Q: What does r2SCAN give for a neutral Cr-on-Nb antisite defect in Nb2MoCrN4 (C2/m) (32-atom cell, from the pure elements) (remark: doubtful)?
A: The defect formation energy is 1.94 eV.

Task: estimate the r2SCAN+rVV10 result for Ta3Al2C (P4132).
Answer: energy of formation -0.54 eV/atom

Q: What does SCAN+rVV10 give for the Mg3Y3PtSi2(10-10) surface (P-62m) (18.6 Å film)?
A: The density of states within about 0.2 eV of the Fermi level is 0.407 states/eV per atom.

Q: What does r2SCAN+rVV10 give for the (101) surface of MnAu4Ag (P4/mmm) (6.3 Å film) (remark: not the ground state)?
A: The work function is 4.85 eV.